First-principles data

compound  space group  case  method  remark  result
Nb_5 on TiN(111):O, with O in all sites of the next N layer  -  energetically best arrangement flat on the substrate  r2SCAN+rVV10  an idealized termination; the flat form isn't level  shortest Nb-Nb distance in the cluster 2.29 angstrom; min. distance to a surface oxygen atom 1.97 angstrom; sum of the Bader charges of the cluster atoms 3.54 e; m_s of the cluster (Hirshfeld, net) 0.0 μB; cluster/support interaction energy with the isolated cluster kept at its adsorbed geometry (positive for attraction) 10.32 eV
titanium silicide TiSi2  Cmcm, #63  P(i) diffusion, at the energy minimum P displaces one Si atom and sits on its lattice site  PBEsol on rescaled r2SCAN geometries  not checked against measurements; the lowest interstitial has a host atom off its site, which may take a high barrier to reach; in the undisturbed crystal it would dissolve less, bind to vacancies more strongly and perhaps move faster; a lower path may have been missed; reaching this path from the most stable site may cost more  diffusion barrier in the (010) plane without zero-point correction 1.37 eV; activation energy for migration in the (010) plane including r2SCAN zero-point energy 1.36 eV
bare (111)-oriented aluminum surface  -  C atom (bonded to 3 H and C; one of 4 alike) of intact adsorbed Si(OEt)4, surface coverage 0.91 nm⁻²  RPBE ΔSCF on r2SCAN+rVV10 geometries  its lab check passed, but had no case like this; the hole is probably overscreened in this small cell; a charge-transfer final state, so the main line may lie higher  binding energy of the C 1s photoemission line (zero at the Fermi level, calibrated using one measured line) 286.31 eV
hydroxylated bixbyite Y2O3(111), with 3.1 bridging OH per nm², after replacing 3.1 OH per nm² by Br  -  1.94 nm² cell  r2SCAN+rVV10  -  broken backbonds per supercell 0
amorphous In-Ga-Zn oxide (In:Ga:Zn = 2:3:1)  -  In atom (bonded to 5 O; 2.99 Å from the defect) at an O vacancy (charge +2; the missing O was bonded to 2 In and 2 Zn; nearest metals In at 1.8 Å, Zn at 2.0 Å, Zn at 2.3 Å, In at 3.0 Å and Ga at 3.3 Å)  LAK on r2SCAN geometries  such values missed their lab check, which had only other elements; a learned potential made the glass  ¹¹⁵In C_Q -314 MHz
OH on Se's site in free-standing monolayer GeSe (puckered)  -  -  HSE06  one charge is never the lowest in HSE06 (negative U); such values missed their lab check  E(+/0) - E_VBM 0.93 eV; donor ionization energy (+/0) 0.98 eV; charge-state transition energy E(+1/0) on the absolute vacuum scale -4.18 eV; acceptor ionization energy (0/-) 0.80 eV; E_CBM - E(0/-) 1.11 eV; charge-state transition energy E(0/-1) on the absolute vacuum scale -4.32 eV
zinc-blende GaP  F-43m  As on Ga's site, net spin 0 μB at charge +2 and 1 μB at charge +1  HISS  the same atoms are lower as another defect; this method missed its lab check  E(2+/+) - E_VBM 1.05 eV; E_CBM - E(2+/+) 1.49 eV
bare GaN(11-20)  -  neutral Ca atom on Ga's site, 1.14 nm² surface cell  r2SCAN+rVV10  includes a rearrangement of the surface  q_Bader(Ca), first atomic layer 1.55 e
bare Ir(111)  -  band of the antisymmetric C-H stretch of CH3 bonded to N (2 modes per cell) at the reacting site before the step NMe2* + H* → HNMe2 (earlier: HNMe2 dissociates at a bond to H), 1.0 nm² cell  rev-vdW-DF2  such values missed their lab check in r2SCAN+rVV10  harmonic band position averaged over modes with intensities as weights 2979 1/cm
alpha-Al2O3  -  N(O), total magnetic moment 0 μB for q = +3 and 1 μB for q = +2  HSE06  it has rearranged away from the named sites  total mass-weighted distortion ΔQ (+3/+2) 3.48 amu^½ Å; largest atomic displacement between the +3 and +2 charge states 0.54 angstrom
monoclinic HfO2  -  Nb(Hf)–V(O), charge -3, spin 1, on the O site with 3 Hf at a mean 2.08 Å, about C1 symmetry, nucleus: Hf with 7 O at 2.04 to 2.26 Å, 3.85 Å from the atom with the most spin  PBEsol on HSE06 geometries  the ground state is unsure  net unpaired spin inside the atomic Voronoi polyhedron 0.004 electrons
NH2/NH-terminated β-Si3N4(0001) (6.0 NH2 nm⁻², 6.0 NH nm⁻²)  -  band of the C-O stretch of CO bonded to Ru (the lower in wavenumber of 2 such; one mode per cell) at the reacting site after the step Ru(dmbd)(CO)3 → Ru(dmbd)(CO)2* + CO (dmbd = 2,3-dimethylbutadiene), cell area 1.5 nm²  PBEsol  the product may have lower forms  mean internuclear distance r of the bonds taking part in the stretch 1.171 angstrom
InAlP2 (P-4m2) with Zn on 6.25% of the In sites (6.8×10²⁰ cm⁻³)  -  ordered alloy, periodic array of neutral dopants, at the undoped r2SCAN lattice, no spin-orbit coupling  HSE06 on r2SCAN geometries  this method missed its lab check  computed dopant-induced band-gap change ΔE_g between host-derived band edges -0.039 eV
PdSi  Pnma  MnP-type structure, axes b < a < c, in tension along [100], other stresses relaxed  r2SCAN  past the first instability in r2SCAN  lateral strain ε_lat normal to the plane containing the load axis and [010] at 15% longitudinal tensile strain 0.5 %; lateral strain ε_lat normal to the plane containing the load axis and [010] at 17.5% longitudinal tensile strain 0.6 %; lateral strain ε_lat normal to the plane containing the load axis and [010] at 20% longitudinal tensile strain 0.7 %
Y on B's site in free-standing monolayer h-BN  -  -  HSE06  such values missed their lab check  E(+/0) - E_VBM -0.47 eV; charge-state transition energy E(+1/0) on the absolute vacuum scale -7.04 eV
Al(CH3)3Cl* + MoCl4* → Al(CH3)2Cl* + Mo(CH3)Cl4* on Mo(111)  -  -  harmonic transition-state theory on RPBE//rev-vdW-DF2  the path may rise further; the barrier may be far too high, as the path may not begin at the reactant's lowest pose; only an estimate, as no saddle converged; further bonds break past the saddle  log10 of the forward rate constant in site⁻¹ s⁻¹ at 200 °C and unit coverages 5.8; log10 of the forward rate constant in site⁻¹ s⁻¹ at 300 °C and unit coverages 6.9; log10 of the forward rate constant in site⁻¹ s⁻¹ at 400 °C and unit coverages 7.7; log10(k_rev/s⁻¹) at 300 °C, per site at unit coverages -3.3